DFT results

compound; symmetry; functional; lowest Γ-point phonon frequency excluding acoustic modes (imaginary reported as negative) [1/cm]
Ti2GeSi2; #71; DFT-PBEsol; 78.53